Simulation summary

When NbIrGa5 in P4/mmm (on the lattice of ZrIrGa5) is calculated with DFT-r2SCAN, the DOS within ~0.2 eV of EF is 0.463 states/eV per atom. When trichromium silicide in Pm-3n (+2% biaxial strain in the (001) plane) is calculated with r2SCAN-L, the DOS within ~0.2 eV of EF is 0.718 states/eV per atom, the E(ε) − E(0) is 14.99 meV atom⁻¹ and the mean in-plane stress σ∥ (positive = tensile) is 10.34 GPa. When Nb3B2 in P4/mbm is calculated with DFT (LDA), the DOS within ~0.2 eV of EF is 0.270 states/eV per atom. When Sr2Ni6Sn in C2/m (-1% uniaxial strain along [100]) is calculated with DFT-r2SCAN, the DOS within ~0.2 eV of EF is 0.836 states/eV per atom, the E(ε) − E(0) is 0.148 meV atom⁻¹ and the applied uniaxial stress (σ > 0 for tension) is -0.495 GPa. We ran DFT (LDA) on Nb5C4N in R-3m and found that its DOS within ~0.2 eV of EF is 0.396 states/eV per atom. We ran rSCAN on δ′-dititanium nitride and found that its DOS within ~0.2 eV of EF is 0.426 states/eV per atom. When AuCuFe2O4 in P-6m2 (on the lattice of AgCuFe2O4) is calculated with LDA+U (remark: doubtful: a control may not isolate what it is meant to, or may not be quite as described), the DOS within ~0.2 eV of EF is 0.124 states/eV per atom, the degree of spin polarisation around EF is -36.08 % and the largest single-site spin moment (m_max) is 4.076 μB. We ran DFT-PBEsol on A15 V3Ir in Pm-3n (+1.5% shear strain between [110] and [001]) (remark: doubtful) and found that its DOS within ~0.2 eV of EF is 0.722 states/eV per atom. When Y2WMoSi2C in Cm is calculated with SCAN, the DOS within ~0.2 eV of EF is 0.240 states/eV per atom. When WTi2O6 in P-31m is calculated with TM, the DOS within ~0.2 eV of EF is 0.423 states/eV per atom, the degree of spin polarisation around EF is 65.81 % and the largest single-site spin moment (m_max) is 0.833 μB. When beta-MoNi4 (+2% biaxial strain in the (110) plane) is calculated with LAK, the DOS within ~0.2 eV of EF is 1.003 states/eV per atom. We ran rev-vdW-DF2 on MoSi2-type Ti2Pd in I4/mmm and found that its DOS within ~0.2 eV of EF is 0.649 states/eV per atom and its mean carrier speed at the Fermi energy is 4.096 10⁵ m/s. When Sr2NiAu in P63/mmc is calculated with vdW-DF2, the DOS within ~0.2 eV of EF is 0.778 states/eV per atom. We ran LDA (VWN) on AuCuZn4 in C2/m and found that its DOS within ~0.2 eV of EF is 0.212 states/eV per atom. When MgAuSb in F-43m is calculated with DFT (LDA), the DOS within ~0.2 eV of EF is 0.176 states/eV per atom and the mean carrier speed at the Fermi energy is 7.020 10⁵ m/s. When Zr2Te in Cmcm (+1.5% biaxial strain in the (010) plane) is calculated with HSEsol+SOC, the DOS within ~0.2 eV of EF is 0.430 states/eV per atom. We ran DFT (LDA) on TaAu2Cu in P4/mmm and found that its DOS within ~0.2 eV of EF is 0.513 states/eV per atom and its mean carrier speed at the Fermi energy is 6.353 10⁵ m/s. We ran AM05 on Ca6Mg2N in Fm-3m and found that its DOS within ~0.2 eV of EF is 0.882 states/eV per atom. When niobium monotelluride in P63/mmc (+2% biaxial strain in the (11-20) plane) is calculated with WC, the DOS within ~0.2 eV of EF is 0.616 states/eV per atom, the mean carrier speed at the Fermi energy is 3.386 10⁵ m/s, the E(ε) − E(0) is 9.045 meV atom⁻¹ and the mean in-plane stress σ∥ (positive = tensile) is 2.769 GPa. When Mn2FeNi2CoAl2 in P-4m2 is calculated with AM05, the DOS within ~0.2 eV of EF is 0.599 states/eV per atom, the degree of spin polarisation around EF is 40.03 % and the largest single-site spin moment (m_max) is 2.902 μB. We ran PBEsol+SOC on ReCo2Si in Fm-3m (on the lattice of MnCo2Si) and found that its DOS within ~0.2 eV of EF is 1.558 states/eV per atom, its largest single-site spin moment (m_max) is 0.389 μB and its maximum absolute m_orb over all atomic sites is 0.044 μB. We ran rVV10 on sulfur in I4/mmm and found that its DOS within ~0.2 eV of EF is 0.359 states/eV per atom, its mean carrier speed at the Fermi energy is 8.075 10⁵ m/s, its isotropic shear modulus μ (Hill approximation) is 11.81 GPa, its modulus of elasticity (Hill average) is 31.02 GPa, its elastic stiffness coefficient c11 is 94.10 GPa and its elastic stiffness coefficient c12 is 4.41 GPa. When S (Fddd) is measured, the Young's modulus is 19.5 GPa. When S (amorphous, glassy) is measured, the shear modulus is 2.1 GPa (273 K). We ran DFT-HSE06 on HfFe2In in P4/mmm (on the lattice of TiFe2In) and found that its DOS within ~0.2 eV of EF is 0.333 states/eV per atom, its degree of spin polarisation around EF is -15.41 % and its largest single-site spin moment (m_max) is 2.164 μB. We ran TM on Fe3PtNi4 in C2/m (-4.5% biaxial strain in the (010) plane) and found that its DOS within ~0.2 eV of EF is 0.677 states/eV per atom, its degree of spin polarisation around EF is -51.83 % and its largest single-site spin moment (m_max) is 2.784 μB.